Computed values

| Compound | Space group | System | Method | Remark | Surface energy per unit area [J/m^2] |
|---|---|---|---|---|---|
| CoPTe | Pca2$_1$ | (0 1 0) face, 17.4 Å thick film | TM | doubtful: it includes the strain energy of another functional's geometry | 0.97 |